When a Ga dangling bond with three N back-bonds and added OH near the SiO2 interface on the polar faces of Al0.25Ga0.75N (0.6 Å into the Al0.25Ga0.75N from interface 1, the metal face, (0001), of Al0.25Ga0.75N against SiO2) is calculated with TASK (remark: one site in one model; shallow levels aren't counted; a lower structure may be missing; the passivant also bonds to other atoms), the stable charge across the gap of Al0.25Ga0.75N is 0.00 e.
We ran HSE06 on a Si dangling bond with three N back-bonds and added OH near the Si3N4 interface on the polar faces of Al0.25Ga0.75N (1.0 Å into the amorphous Si3N4 from interface 2, the N face, (000-1), of Al0.25Ga0.75N against Si3N4) (remark: one site in one model; shallow levels aren't counted; a lower structure may be missing) and found that its stable charge across the gap of Al0.25Ga0.75N is 0.00 e.